Simulation summary

[RPBE] silicon dangling bond back-bonded to three nitrogen atoms near the interface of Si3N4 on polar GaN faces, 1.0 Å into the amorphous Si3N4 from interface 2, the N face, (000-1), of GaN against Si3N4, total charge 0, reaction: Si-H + HF → Si-F + H2 (remark: one path at one site in one model; not checked against measurements): forward energy barrier = 1.88 eV, activation energy for the reverse reaction, Ea,r = 1.52 eV, ΔE_rxn = 0.37 eV
[r2SCAN] trivalent silicon defect bonded to three oxygen atoms near the SiO2/Si(001) interface in model 3, 3.6 Å into the amorphous SiO2 from interface 2, total charge 0, reaction: Si-H + H′2 → Si-H′ + HH′ (remark: one path at one site in one model; the same calculation in HSE06 missed its lab check): forward energy barrier = 2.34 eV, activation energy for the reverse reaction, Ea,r = 2.63 eV, ΔE_rxn = -0.29 eV